Simulation summary

V7S8 (space group P-1) / r²SCAN (remark: may be too low, without LO-TO splitting) / phonon cutoff frequency: 367 cm-1
Sr2LaPtO6 (space group P2_1/c, no. 14) / r²SCAN (remark: may be too low, without LO-TO splitting) / phonon cutoff frequency: 693 cm-1
SrAg2V4O12 (space group P4/nbm, no. 125) / r²SCAN / phonon cutoff frequency: 973 cm-1 / highest Γ-point LO phonon wavenumber: 965 cm-1 / average phonon frequency: 365 cm-1 / T_D derived from the average phonon frequency: 701 K / widest phononic band gap: 140 cm-1 / E_ZPE: 67.9 meV per atom
CoRu3 (space group P-6m2, no. 187) / r²SCAN / phonon cutoff frequency: 274 cm-1 / average phonon frequency: 194 cm-1 / T_D derived from the average phonon frequency: 372 K / widest phononic band gap: 0 cm-1 / E_ZPE: 36.1 meV per atom / specific heat c_v at 298 K: 0.255 J/g·K
Cr3Si (space group Pm-3n, no. 223) / r²SCAN / phonon cutoff frequency: 417 cm-1 / average phonon frequency: 287 cm-1 / T_D derived from the average phonon frequency: 550 K / widest phononic band gap: 34 cm-1 / E_ZPE: 53.4 meV per atom / specific heat c_v at 298 K: 0.460 J/g·K [expt.: Cr3Si (Pm-3n): Debye temperature 439 K (film, Bloch-Grüneisen fit with parallel resistor, resistivity fit)]
LiErP4O12 (space group C2/c) / r²SCAN / phonon cutoff frequency: 1349 cm-1 / highest Γ-point LO phonon wavenumber: 1340 cm-1 / average phonon frequency: 531 cm-1 / T_D derived from the average phonon frequency: 1019 K / widest phononic band gap: 106 cm-1 / E_ZPE: 98.8 meV per atom
Mn3Ni5 (space group Cmmm, no. 65) / r²SCAN / phonon cutoff frequency: 301 cm-1 / average phonon frequency: 207 cm-1 / T_D derived from the average phonon frequency: 397 K / widest phononic band gap: 0 cm-1 / E_ZPE: 38.5 meV per atom / specific heat c_v at 298 K: 0.399 J/g·K
Y2FeAlO6 (space group P2_1/c, no. 14) / r2SCAN+U / phonon cutoff frequency: 705 cm-1 / average phonon frequency: 369 cm-1 / T_D derived from the average phonon frequency: 708 K / widest phononic band gap: 27 cm-1 / E_ZPE: 68.6 meV per atom / specific heat c_v at 298 K: 0.530 J/g·K
BaZnGeSe4 (space group Ama2, no. 40) / r2SCAN+rVV10 / phonon cutoff frequency: 305 cm-1 / highest Γ-point LO phonon wavenumber: 305 cm-1 / average phonon frequency: 140 cm-1 / T_D derived from the average phonon frequency: 269 K / widest phononic band gap: 30 cm-1 / E_ZPE: 26.1 meV per atom
Sc6TaO12 (space group R-3, no. 148) / r²SCAN (remark: may be too low, without LO-TO splitting) / phonon cutoff frequency: 778 cm-1
Tm2S3 (space group Ia-3) / r²SCAN / phonon cutoff frequency: 343 cm-1 / highest Γ-point LO phonon wavenumber: 341 cm-1 / average phonon frequency: 188 cm-1 / T_D derived from the average phonon frequency: 361 K / widest phononic band gap: 36 cm-1 / E_ZPE: 35.0 meV per atom
wurtzite CuI (space group P63mc) / r2SCAN+rVV10 / phonon cutoff frequency: 160 cm-1 / highest Γ-point LO phonon wavenumber: 156 cm-1 / average phonon frequency: 106 cm-1 / T_D derived from the average phonon frequency: 203 K / widest phononic band gap: 0 cm-1 / E_ZPE: 19.7 meV per atom [expt.: CuI (phase not stated): zone-centre LO phonon 151 cm⁻¹ (40 K); CuI (zincblende, F-43m): Debye temperature 181 K]
Sc2Se3 (space group C2/m) / r²SCAN / phonon cutoff frequency: 313 cm-1 / highest Γ-point LO phonon wavenumber: 312 cm-1 / average phonon frequency: 164 cm-1 / T_D derived from the average phonon frequency: 315 K / widest phononic band gap: 0 cm-1 / E_ZPE: 30.5 meV per atom
Rb2AgCl3 (space group Pnma, no. 62) / r2SCAN+rVV10 / phonon cutoff frequency: 221 cm-1 / highest Γ-point LO phonon wavenumber: 216 cm-1 / average phonon frequency: 107 cm-1 / T_D derived from the average phonon frequency: 205 K / widest phononic band gap: 9 cm-1 / E_ZPE: 19.8 meV per atom
Zn4MnSe5 (space group Cm, no. 8) / r²SCAN / phonon cutoff frequency: 250 cm-1 / highest Γ-point LO phonon wavenumber: 249 cm-1 / average phonon frequency: 153 cm-1 / T_D derived from the average phonon frequency: 293 K / widest phononic band gap: 0 cm-1 / E_ZPE: 28.4 meV per atom
BiI3 (space group P-31m) / r2SCAN+rVV10 / phonon cutoff frequency: 152 cm-1 / highest Γ-point LO phonon wavenumber: 151 cm-1 / average phonon frequency: 73 cm-1 / T_D derived from the average phonon frequency: 139 K / widest phononic band gap: 0 cm-1 / E_ZPE: 13.5 meV per atom
KCrP2S7 (space group C2) / r²SCAN / phonon cutoff frequency: 630 cm-1 / highest Γ-point LO phonon wavenumber: 620 cm-1 / average phonon frequency: 257 cm-1 / T_D derived from the average phonon frequency: 493 K / widest phononic band gap: 61 cm-1 / E_ZPE: 47.8 meV per atom
CaHf4(PO4)6 (space group R-3, no. 148) / r²SCAN / phonon cutoff frequency: 1257 cm-1 / highest Γ-point LO phonon wavenumber: 1257 cm-1 / average phonon frequency: 486 cm-1 / T_D derived from the average phonon frequency: 932 K / widest phononic band gap: 311 cm-1 / E_ZPE: 90.4 meV per atom
LaAuIn (space group P-62m, no. 189) / r²SCAN / phonon cutoff frequency: 152 cm-1 / average phonon frequency: 91 cm-1 / T_D derived from the average phonon frequency: 175 K / widest phononic band gap: 0 cm-1 / E_ZPE: 17.0 meV per atom / specific heat c_v at 298 K: 0.163 J/g·K
Cu2CdSiS4 (space group I-42m) / r²SCAN / phonon cutoff frequency: 534 cm-1 / highest Γ-point LO phonon wavenumber: 532 cm-1 / average phonon frequency: 226 cm-1 / T_D derived from the average phonon frequency: 434 K / widest phononic band gap: 92 cm-1 / E_ZPE: 42.1 meV per atom
BiScTeO6 (space group P-31c, no. 163) / r²SCAN / phonon cutoff frequency: 713 cm-1 / highest Γ-point LO phonon wavenumber: 713 cm-1 / average phonon frequency: 355 cm-1 / T_D derived from the average phonon frequency: 681 K / widest phononic band gap: 9 cm-1 / E_ZPE: 66.0 meV per atom
zinc-blende GaP (space group F-43m, no. 216) / r²SCAN / phonon cutoff frequency: 397 cm-1 / highest Γ-point LO phonon wavenumber: 397 cm-1 / average phonon frequency: 251 cm-1 / T_D derived from the average phonon frequency: 482 K / widest phononic band gap: 77 cm-1 / E_ZPE: 46.8 meV per atom [expt.: zone-centre LO phonon 398 cm⁻¹, Debye temperature 446 K (300 K)]
NiGe (space group P6_3/mmc, no. 194) / r²SCAN / phonon cutoff frequency: 324 cm-1 / average phonon frequency: 179 cm-1 / T_D derived from the average phonon frequency: 343 K / widest phononic band gap: 0 cm-1 / E_ZPE: 33.2 meV per atom / specific heat c_v at 298 K: 0.354 J/g·K
Ba3Si6O9N4 (space group P3, no. 143) / r²SCAN / phonon cutoff frequency: 1105 cm-1 / highest Γ-point LO phonon wavenumber: 1105 cm-1 / average phonon frequency: 484 cm-1 / T_D derived from the average phonon frequency: 929 K / widest phononic band gap: 114 cm-1 / E_ZPE: 90.1 meV per atom
Dy3AlC (space group Pm-3m) / r²SCAN (remark: may be too low, without LO-TO splitting) / phonon cutoff frequency: 524 cm-1
Sr2F5 (space group Ibam, no. 72) / r²SCAN (remark: has imaginary modes; may be too low, without LO-TO splitting) / phonon cutoff frequency: 352 cm-1
MnSeO4·H2O (space group C2/c) / r2SCAN+U / phonon cutoff frequency: 3406 cm-1 / highest Γ-point LO phonon wavenumber: 3406 cm-1 / average phonon frequency: 674 cm-1 / T_D derived from the average phonon frequency: 1292 K / widest phononic band gap: 1682 cm-1 / E_ZPE: 125.3 meV per atom
CsCeCuS3 (space group Cmcm, no. 63) / r2SCAN+rVV10 / phonon cutoff frequency: 333 cm-1 / highest Γ-point LO phonon wavenumber: 333 cm-1 / average phonon frequency: 166 cm-1 / T_D derived from the average phonon frequency: 319 K / widest phononic band gap: 40 cm-1 / E_ZPE: 31.0 meV per atom
ordered Mg0.4Hg0.2Zn0.4Se (space group I-4m2, no. 119) / r2SCAN+rVV10 / phonon cutoff frequency: 349 cm-1 / highest Γ-point LO phonon wavenumber: 349 cm-1 / average phonon frequency: 159 cm-1 / T_D derived from the average phonon frequency: 306 K / widest phononic band gap: 51 cm-1 / E_ZPE: 29.6 meV per atom
SbPoCl (space group P6_3mc, no. 186) / r2SCAN+rVV10 / phonon cutoff frequency: 206 cm-1 / average phonon frequency: 95 cm-1 / T_D derived from the average phonon frequency: 183 K / widest phononic band gap: 0 cm-1 / E_ZPE: 17.8 meV per atom / specific heat c_v at 298 K: 0.200 J/g·K
C10H16N2O8 (space group P-1, no. 2) / r2SCAN+rVV10 / phonon cutoff frequency: 3311 cm-1 / highest Γ-point LO phonon wavenumber: 3311 cm-1 / average phonon frequency: 1151 cm-1 / T_D derived from the average phonon frequency: 2208 K / widest phononic band gap: 779 cm-1 / E_ZPE: 214.0 meV per atom
K3Fe2Se4 (space group Pnma, no. 62) / r2SCAN+rVV10 / phonon cutoff frequency: 288 cm-1 / average phonon frequency: 136 cm-1 / T_D derived from the average phonon frequency: 261 K / widest phononic band gap: 11 cm-1 / E_ZPE: 25.3 meV per atom / specific heat c_v at 298 K: 0.394 J/g·K